amorphous In-Ga oxide (In:Ga = 1:2), O atom (bonded to 3 Ga; 3.01 Å from the defect) at interstitial H (charge +1; as a hydroxyl; nearest metals Ga at 2.5 Å, Ga at 2.5 Å, Ga at 2.7 Å, Ga at 3.3 Å and Ga at 3.5 Å); HSE06 on r2SCAN geometries (remark: such values missed their lab check; a learned potential made the glass); nuclear quadrupole coupling constant C_Q of ¹⁷O: 6.73 MHz
RuSi with an amorphous structure, melt-quenched; DFT-PBEsol (remark: a learned potential made the glass); typical Ru–Ru nearest-neighbor distance: 2.78 Å; typical Ru-to-nearest-Si distance: 2.35 Å; typical Si–Si nearest-neighbor distance: 2.56 Å